{"formula": "tungsten monocarbide (WC)", "sg": "No. 187", "case": "silicon diffusion by exchange with a vacancy, substitutional on the W site, paired with V_W", "xc": "PBEsol on r²SCAN geometries", "remark": "the same calculation in r2SCAN missed its lab check", "activation energy of diffusion at a fixed vacancy concentration [eV]": 2.81}
{"formula": "HfN", "sg": "Fm-3m", "case": "Ni migration by the vacancy mechanism, on Hf's site, paired with a vacancy of Hf", "xc": "RPBE on r²SCAN geometries", "remark": "the same calculation in r2SCAN missed its lab check", "activation energy of diffusion at a fixed vacancy concentration [eV]": 2.64}